Computed values

We ran r2SCAN, harmonic on Ni4SiB (Pm) and found that its highest Γ-point phonon frequency without LO-TO splitting (r2SCAN) is 613 cm-1, its softest unstable phonon frequency calculated with the r2SCAN functional (negative, or 0 if there is none) is -12 cm-1, its lowest Γ-point optical phonon frequency (r2SCAN, negative if imaginary) is 91 cm-1, its phonon cutoff frequency from r2SCAN is 680 cm-1 and its r2SCAN frequency of the softest cell-doubling mode (imaginary shown as negative) is -12 cm-1.